DFT results

Calculations on Ga2Al3As4N in R3m with DFT (PBEsol) yield an energy of formation of -0.33 eV per atom. With RPA@r2SCAN, we obtain for AuScSi in #216 an energy of formation of -0.62 eV per atom. Calculations on CdTaTi2 in #225 with rev-vdW-DF2 (remark: doubtful: it includes the strain energy of another functional's geometry) yield an energy of formation of 0.14 eV per atom. Calculations on Ag2LaMg2 in #139 with DFT (r2SCAN) yield an energy of formation of -0.24 eV per atom.